{"compound": "two-atom system of uncharged Fe and W in free space", "system": "lowest-energy state found, with respect to the isolated atoms", "method": "scalar-relativistic ωB97M-V", "remark": "not checked against measurements; lacks spin-orbit coupling, which matters here", "interaction energy (1 Å apart) [eV]": 124.9, "interaction energy (1.1 Å apart) [eV]": 72.60, "interaction energy (1.2 Å apart) [eV]": 41.44, "interaction energy (1.3 Å apart) [eV]": 23.01, "interaction energy (1.4 Å apart) [eV]": 12.39, "interaction energy (1.5 Å apart) [eV]": 6.495}
{"compound": "an isolated pair of neutral O and F atoms", "system": "lowest electronic state found, relative to the separate atoms", "method": "scalar-relativistic ωB97M-V", "remark": "not checked against measurements; the basis may hold a barely bound electron too tightly", "interaction energy (0.7 Å apart) [eV]": 48.01}
{"compound": "an isolated pair of neutral Ne and Ga atoms", "system": "lowest electronic state found, relative to the separate atoms", "method": "scalar-relativistic r2SCAN", "remark": "not checked against measurements", "interaction energy (1.6 Å apart) [eV]": 3.326, "interaction energy (1.8 Å apart) [eV]": 1.583, "interaction energy (2 Å apart) [eV]": 0.775, "interaction energy (2.2 Å apart) [eV]": 0.376, "interaction energy (2.4 Å apart) [eV]": 0.176, "interaction energy (2.6 Å apart) [eV]": 0.076}
{"compound": "two-atom system of uncharged Ir and Pb in free space", "system": "lowest-energy state found, with respect to the isolated atoms", "method": "scalar-relativistic PBE0", "remark": "not checked against measurements", "interaction energy (0.45 Å apart) [eV]": 8212.6, "interaction energy (0.5 Å apart) [eV]": 5702.8, "interaction energy (0.6 Å apart) [eV]": 2979.8, "interaction energy (0.7 Å apart) [eV]": 1674.8, "interaction energy (0.8 Å apart) [eV]": 982.6, "interaction energy (0.9 Å apart) [eV]": 596.9}
{"compound": "two-atom system of uncharged Nb and Sb in free space", "system": "lowest-energy state found, with respect to the isolated atoms", "method": "scalar-relativistic CCSD(T)", "remark": "not checked against measurements; less sure, as one determinant describes the pair poorly", "interaction energy (1.4 Å apart) [eV]": 50.11}
{"compound": "two-atom system of uncharged Cl and Te in free space", "system": "lowest-energy state found, with respect to the isolated atoms", "method": "scalar-relativistic PBE0", "remark": "not checked against measurements", "interaction energy (2 Å apart) [eV]": -1.571, "interaction energy (2.2 Å apart) [eV]": -2.697}
{"compound": "isolated N⁰–N⁰ atom pair", "system": "lowest-energy state found, with respect to the isolated atoms", "method": "scalar-relativistic r2SCAN", "remark": "not checked against measurements", "interaction energy (0.05 Å apart) [eV]": 10182.2, "interaction energy (0.07 Å apart) [eV]": 6524.9, "interaction energy (0.1 Å apart) [eV]": 3922.3, "interaction energy (0.125 Å apart) [eV]": 2768.8, "interaction energy (0.15 Å apart) [eV]": 2035.1, "interaction energy (0.2 Å apart) [eV]": 1193.3}
{"compound": "two-atom system of uncharged Ti and Rh in free space", "system": "lowest-energy state found, with respect to the isolated atoms", "method": "scalar-relativistic CCSD(T)", "remark": "not checked against measurements", "interaction energy (0.3 Å apart) [eV]": 6745.9, "interaction energy (0.35 Å apart) [eV]": 4514.7, "interaction energy (0.4 Å apart) [eV]": 3151.1, "interaction energy (0.45 Å apart) [eV]": 2268.1, "interaction energy (0.5 Å apart) [eV]": 1670.4, "interaction energy (0.6 Å apart) [eV]": 954.7}
{"compound": "two-atom system of uncharged Ti and Ag in free space", "system": "lowest-energy state found, with respect to the isolated atoms", "method": "scalar-relativistic CCSD(T)", "remark": "not checked against measurements", "interaction energy (0.7 Å apart) [eV]": 559.3, "interaction energy (0.8 Å apart) [eV]": 326.5, "interaction energy (0.9 Å apart) [eV]": 199.4, "interaction energy (1 Å apart) [eV]": 125.8, "interaction energy (1.1 Å apart) [eV]": 80.94, "interaction energy (1.2 Å apart) [eV]": 52.54}
{"compound": "an isolated pair of neutral Na and W atoms", "system": "lowest electronic state found, relative to the separate atoms", "method": "scalar-relativistic Hartree-Fock", "remark": "not checked against measurements; lacks spin-orbit coupling, which matters here", "interaction energy (2.6 Å apart) [eV]": 0.343}
{"compound": "two-atom system of uncharged Tc and Hg in free space", "system": "lowest-energy state found, with respect to the isolated atoms", "method": "scalar-relativistic r2SCAN", "remark": "not checked against measurements", "interaction energy (0.4 Å apart) [eV]": 7819.7, "interaction energy (0.45 Å apart) [eV]": 5446.7, "interaction energy (0.5 Å apart) [eV]": 3888.4, "interaction energy (0.6 Å apart) [eV]": 2136.3, "interaction energy (0.7 Å apart) [eV]": 1241.1, "interaction energy (0.8 Å apart) [eV]": 732.7}
{"compound": "two-atom system of uncharged Se and Lu in free space", "system": "lowest-energy state found, with respect to the isolated atoms", "method": "scalar-relativistic MP2", "remark": "not checked against measurements", "interaction energy (1.1 Å apart) [eV]": 121.0, "interaction energy (1.2 Å apart) [eV]": 77.77, "interaction energy (1.4 Å apart) [eV]": 32.23, "interaction energy (1.5 Å apart) [eV]": 20.20, "interaction energy (1.6 Å apart) [eV]": 11.70, "interaction energy (1.8 Å apart) [eV]": 1.892}
{"compound": "two-atom system of uncharged Ta and Os in free space", "system": "lowest-energy state found, with respect to the isolated atoms", "method": "scalar-relativistic LDA", "remark": "not checked against measurements", "interaction energy (0.45 Å apart) [eV]": 7312.0, "interaction energy (0.5 Å apart) [eV]": 5136.4, "interaction energy (0.6 Å apart) [eV]": 2589.5, "interaction energy (0.7 Å apart) [eV]": 1394.9, "interaction energy (0.8 Å apart) [eV]": 784.9, "interaction energy (0.9 Å apart) [eV]": 451.9}
{"compound": "an isolated pair of neutral Cl and Zr atoms", "system": "lowest electronic state found, relative to the separate atoms", "method": "scalar-relativistic Hartree-Fock", "remark": "not checked against measurements", "interaction energy (0.25 Å apart) [eV]": 7480.0, "interaction energy (0.3 Å apart) [eV]": 4903.2, "interaction energy (0.35 Å apart) [eV]": 3413.7, "interaction energy (0.4 Å apart) [eV]": 2450.2, "interaction energy (0.45 Å apart) [eV]": 1743.5, "interaction energy (0.5 Å apart) [eV]": 1270.7}
{"compound": "two-atom system of uncharged Ne and Zr in free space", "system": "lowest-energy state found, with respect to the isolated atoms", "method": "scalar-relativistic ωB97M-V", "remark": "not checked against measurements", "interaction energy (1.1 Å apart) [eV]": 44.43, "interaction energy (1.2 Å apart) [eV]": 29.68, "interaction energy (1.3 Å apart) [eV]": 19.68, "interaction energy (1.4 Å apart) [eV]": 12.96, "interaction energy (1.5 Å apart) [eV]": 8.518, "interaction energy (1.6 Å apart) [eV]": 5.631}
{"compound": "two-atom system of uncharged Ar and Pd in free space", "system": "lowest-energy state found, with respect to the isolated atoms", "method": "scalar-relativistic LDA", "remark": "not checked against measurements", "interaction energy (2 Å apart) [eV]": -0.007, "interaction energy (2.2 Å apart) [eV]": -0.482, "interaction energy (2.4 Å apart) [eV]": -0.517}
{"compound": "two-atom system of uncharged Zr and Cd in free space", "system": "lowest-energy state found, with respect to the isolated atoms", "method": "scalar-relativistic LDA", "remark": "not checked against measurements", "interaction energy (0.3 Å apart) [eV]": 11245.9, "interaction energy (0.35 Å apart) [eV]": 7719.6, "interaction energy (0.4 Å apart) [eV]": 5354.1, "interaction energy (0.45 Å apart) [eV]": 3786.4, "interaction energy (0.5 Å apart) [eV]": 2770.5, "interaction energy (0.6 Å apart) [eV]": 1590.3}
{"compound": "two-atom system of uncharged Br and Au in free space", "system": "lowest-energy state found, with respect to the isolated atoms", "method": "scalar-relativistic PBE0", "remark": "not checked against measurements", "interaction energy (1.4 Å apart) [eV]": 34.01, "interaction energy (1.5 Å apart) [eV]": 20.50, "interaction energy (1.6 Å apart) [eV]": 11.71, "interaction energy (1.8 Å apart) [eV]": 2.350, "interaction energy (2 Å apart) [eV]": -1.349, "interaction energy (2.2 Å apart) [eV]": -2.555}
{"compound": "two-atom system of uncharged Ga and Re in free space", "system": "lowest-energy state found, with respect to the isolated atoms", "method": "scalar-relativistic LDA", "remark": "not checked against measurements; lacks spin-orbit coupling, which matters here", "interaction energy (1.6 Å apart) [eV]": 9.205, "interaction energy (1.8 Å apart) [eV]": 1.711, "interaction energy (2 Å apart) [eV]": -1.219, "interaction energy (2.2 Å apart) [eV]": -2.053}
{"compound": "two-atom system of uncharged Ti and Se in free space", "system": "lowest-energy state found, with respect to the isolated atoms", "method": "scalar-relativistic ωB97M-V", "remark": "not checked against measurements", "interaction energy (0.25 Å apart) [eV]": 8067.3, "interaction energy (0.3 Å apart) [eV]": 5254.5, "interaction energy (0.35 Å apart) [eV]": 3627.9, "interaction energy (0.4 Å apart) [eV]": 2562.8, "interaction energy (0.45 Å apart) [eV]": 1787.2, "interaction energy (0.5 Å apart) [eV]": 1279.9}
{"compound": "two-atom system of uncharged Xe and Ir in free space", "system": "lowest-energy state found, with respect to the isolated atoms", "method": "scalar-relativistic ωB97M-V", "remark": "not checked against measurements; lacks spin-orbit coupling, which matters here", "interaction energy (1.2 Å apart) [eV]": 139.7, "interaction energy (1.3 Å apart) [eV]": 90.77, "interaction energy (1.4 Å apart) [eV]": 58.80, "interaction energy (1.5 Å apart) [eV]": 38.13, "interaction energy (1.6 Å apart) [eV]": 24.67, "interaction energy (1.8 Å apart) [eV]": 9.998}
{"compound": "two-atom system of uncharged Ca and Cd in free space", "system": "lowest-energy state found, with respect to the isolated atoms", "method": "scalar-relativistic PBE0", "remark": "not checked against measurements", "interaction energy (2 Å apart) [eV]": 5.046, "interaction energy (2.2 Å apart) [eV]": 2.979, "interaction energy (2.4 Å apart) [eV]": 1.821, "interaction energy (2.6 Å apart) [eV]": 0.970, "interaction energy (2.8 Å apart) [eV]": 0.463, "interaction energy (3 Å apart) [eV]": 0.170}
{"compound": "two-atom system of uncharged Li and Sb in free space", "system": "lowest-energy state found, with respect to the isolated atoms", "method": "scalar-relativistic CCSD(T)", "remark": "not checked against measurements", "interaction energy (0.8 Å apart) [eV]": 83.47, "interaction energy (0.9 Å apart) [eV]": 53.02, "interaction energy (1 Å apart) [eV]": 34.61, "interaction energy (1.1 Å apart) [eV]": 23.26, "interaction energy (1.2 Å apart) [eV]": 16.05, "interaction energy (1.3 Å apart) [eV]": 11.30}
{"compound": "an isolated pair of neutral P and Cu atoms", "system": "lowest electronic state found, relative to the separate atoms", "method": "scalar-relativistic MP2", "remark": "not checked against measurements", "interaction energy (0.5 Å apart) [eV]": 840.0, "interaction energy (0.6 Å apart) [eV]": 487.8, "interaction energy (0.7 Å apart) [eV]": 275.8, "interaction energy (0.8 Å apart) [eV]": 156.8, "interaction energy (0.9 Å apart) [eV]": 92.36, "interaction energy (1 Å apart) [eV]": 56.48}